First-principles data

When epsilon1-Cu3Ge (space group Pmmn) (uniaxially strained by -1% along [100]) is calculated with r2SCAN meta-GGA, the density of states N(E) averaged over approximately EF ± 0.2 eV is 0.264 states/eV per atom, the energy difference ΔE with respect to the unstrained lattice is 0.706 meV/atom and the uniaxial stress (+ tensile, − compressive) is -1.634 GPa.
When Ga2CoIr2FeHf2 (space group P-4m2) is calculated with DFT (PBEsol), the C13 is 182.1 GPa, the C33 is 274.7 GPa, the C44 is 102.2 GPa, the largest local magnetic moment (spin contribution) is 0.961 Bohr magnetons, the Poisson's ratio (Hill) is 0.342 and the longitudinal acoustic velocity (polycrystalline average) is 4.677 km s⁻¹.
When Au5Cu (space group C2/m) is calculated with DFT (PBEsol), the volume per atom is 16.1 Å3/atom.
We ran r2SCAN meta-GGA on ScNaCs2Cl6 double perovskite (fixed Cs2NaTbCl6 cell) (remark: doubtful) and found that its electron effective mass is 3.67 mₑ.
We ran PET-MAD-S 1.6 (machine-learned potential) on Al3AgHg4 (space group P4/mmm) and found that its lowest zone-center optical phonon frequency (negative if imaginary) is -48.81 cm^-1.
When Mn4N (Pm-3m) is measured, the saturation moment per atom is 0.24 μB (net moment per unit cell of Mn4N). When Mn4N (space group Pm-3m) is calculated with r2SCAN meta-GGA, the magnetization M is 2.82 μB per atom.
When Ni4CoY2Si3 (space group P-4m2) (external pressure of 6 GPa) is calculated with r2SCAN meta-GGA, the calculated energy gap is 0.00 eV.
When Cu7MgS5Se3 (space group P3m1) is calculated with SOGGA, the calculated energy gap is 0.00 eV.
When CuAs2O6 (space group P-1) is calculated with PBEsol+DMFT, the maximum PM-phase persistent d-shell moment is 0.835 Bohr magnetons and the largest equal-time local magnetic moment of any d shell is 0.931 Bohr magnetons.
When SnZnCl6 (space group P-3) is calculated with HSE06 hybrid DFT, the relative energy vs. R-3 ordering is -10.48 meV/atom.
When BaSrCo2O6 (space group P-6m2) is calculated with r2SCAN meta-GGA, the magnetization M is 0.20 μB per atom.
When Al5CuRu4 (space group P4/mmm) (uniaxially strained by +3% along [100]) is calculated with PET-OMAD-S (machine-learned potential), the energy difference ΔE with respect to the unstrained lattice is 6.410 meV/atom and the uniaxial stress (+ tensile, − compressive) is 5.245 GPa.
We ran MACE-MPA-0 (machine-learned potential) on CaPdSi (space group P21/c) and found that its bulk elastic modulus is 60 GPa.
When Hf3S5Te (space group P3m1) (+3.6% biaxial strain in the (0001) plane) is calculated with HSE06+D3(BJ), the calculated energy gap is 0.36 eV.
When Mn2YB6 (space group Immm) is calculated with SevenNet-l3i5 (machine-learned potential), the bulk elastic modulus is 217 GPa.
When NaBiTi2O6 (space group C2/m) is calculated with WC (remark: doubtful: it includes the strain energy of another functional's geometry), the energy per atom referenced to the C2/c structure is -5.72 meV/atom.
We ran HSE06 hybrid DFT on Bi2SnAgTe4 (space group P2/m) (external pressure of 8 GPa) and found that its calculated energy gap is 0.00 eV.
We ran r2SCAN meta-GGA on CaPbCu4O6 (space group Pmm2) and found that its volume per atom is 13.1 Å3/atom.
We ran DFT (PBEsol) on CoSi2 (space group C2/m) (fixed CoGe2 cell) and found that its calculated energy gap is 0.00 eV.
We ran HSE06 hybrid DFT on Ta2MnSe4 (space group C2/m) (spins 120° spiral) and found that its calculated energy gap is 0.00 eV.
When Al4Ga3As4Sb3 (space group R3m) is calculated with DFT (PBEsol), the formation energy is -0.25 eV per atom.
We ran HSE06 hybrid DFT on Mn6LuSe8 (space group Fm-3m) (+2% uniaxial deformation along [111], cell otherwise fixed) (remark: not the ground state) and found that its calculated energy gap is 0.00 eV.
We ran DFT (PBEsol) on FeRhMnHf (space group P-42m) and found that its formation energy is -0.28 eV per atom.
When Zr2I5F (space group Amm2) is calculated with r2SCAN+D3(BJ), the volume per atom is 37.7 Å3/atom.
When Pb3SiC (space group Ima2) is calculated with r2SCAN meta-GGA, the volume per atom is 23.3 Å3/atom.
We ran PET-MAD-S 1.6 (machine-learned potential) on AlInSrF6 (space group P312) (remark: without LO-TO splitting) and found that its top zone-centre optical mode is 550 cm^-1.
When BiInNaCs (space group R3m) is calculated with r2SCAN meta-GGA, the formation energy is -0.36 eV per atom.
When NbScPbBaO6 (space group R3) is calculated with r2SCAN meta-GGA, the formation energy is -3.01 eV per atom.
We ran DFT-LDA on BeHgP (space group P63/mmc) and found that its formation energy is 0.08 eV per atom.
As measured, unstrained Ti2O (anti-CdI2 type, P-3m1) has a = 2.96 Å (298 K). As measured, unstrained Ti2O (hexagonal, P-3m1) has a density of 5 g/cm³ (X-ray density). We ran r2SCAN meta-GGA on anti-CdI2-type Ti2O (space group P-3m1) (+0.5% uniaxial strain along [0001]) and found that its unit-cell edge length a is 2.954 Å, its cell length c is 4.844 Å, its density ρ is 5.070 g/cm3, its mean nearest-neighbour distance is 2.148 Å, its minimum first-shell coordination distance d_min of O is 2.148 Å and its distance from oxygen to the furthest atom in its first coordination sphere is 2.148 Å.
We ran r2SCAN meta-GGA on Sn2Ir (space group Fm-3m) and found that its density of states N(E) averaged over approximately EF ± 0.2 eV is 0.405 states/eV per atom and its average electron speed at the Fermi level is 8.080 10⁵ m/s.
We ran PBEsol+DMFT on Mn4V2GeSi (space group I4mm) and found that its maximum PM-phase persistent d-shell moment is 0.481 Bohr magnetons, its largest equal-time local magnetic moment of any d shell is 1.965 Bohr magnetons and its quasiparticle mass enhancement factor m*/mb is 1.492.